DFT results

In7GaO12 [C2/c, No. 15] / DFT-HSE06 / calculated E_g (direct) 2.72 eV / bandgap calculated with spin–orbit coupling (SOC) 2.69 eV / theoretical density 7.01 g/cc / energy relative to the most stable decomposition products 22 meV atom⁻¹
Co3Ga4 [R-3m, No. 166] / DFT-r2SCAN / site magnetic moment (max.) 0.70 Bohr magnetons / volume magnetization μ_0M 0.00 T / magnitude of the spin polarization at the Fermi level 0.00 % / ferromagnetic stabilization energy relative to the lowest competing magnetic order -6 meV per magnetic atom